## CsCl-type ruthenium aluminide, (1 1 0) slab
r2SCAN results
surface energy: 2.4 J/m²

## AlGe2 (Pmma)
r2SCAN results
bulk modulus B_0: 74 GPa

## LuMgCrO4 (Imma), temperature: 300
Boltzmann equation in r2SCAN results
remark: without scattering by spins
lattice thermal conductivity (κ_xx + κ_yy + κ_zz)/3 at 300 K (r2SCAN, BTE): 17.97 W/mK
smallest principal value of the lattice thermal conductivity tensor at 300 K calculated with the r²SCAN functional: 17.0 W/mK
anisotropy factor κ_lat(max)/κ_lat(min) at T = 300 K from the BTE with the r2SCAN meta-GGA: 1.11

## Mg4HgCd2ZnSb16 (P1)
r2SCAN+rVV10 results
formation energy: -0.1 eV atom⁻¹